* ordered ScZn0.75Mg0.25 [R-3m], lattice parameters set to Sc4Zn3Al values: DFT-PBEsol phonon-limited in-plane resistivity ρab at 300 K 41.47 μΩ cm, c-axis ρe-ph at 300 K 39.57 μΩ cm, electron-phonon mass enhancement parameter λ 0.277, electronic MFP λe (T = 300 K) 3.947 nm
* TaInS2 [P-6m2], under uniaxial strain of -1.2% in the [0001] direction: DFT-PBEsol phonon-limited in-plane resistivity ρab at 300 K 44.25 μΩ cm, c-axis ρe-ph at 300 K 43.67 μΩ cm, electron-phonon mass enhancement parameter λ 0.500, electronic MFP λe (T = 300 K) 7.554 nm
* Mg2Pt [I4/mcm], lattice parameters set to Mg2Ni values: DFT-PBEsol phonon-limited in-plane resistivity ρab at 300 K 7.255 μΩ cm, c-axis ρe-ph at 300 K 10.50 μΩ cm, electron-phonon mass enhancement parameter λ 0.168, electronic MFP λe (T = 300 K) 20.76 nm
* ScZrSnC [P6_3mc]: DFT (r2SCAN) phonon-limited in-plane resistivity ρab at 300 K 12.20 μΩ cm, c-axis ρe-ph at 300 K 190.7 μΩ cm, electron-phonon mass enhancement parameter λ 0.197, electronic MFP λe (T = 300 K) 13.87 nm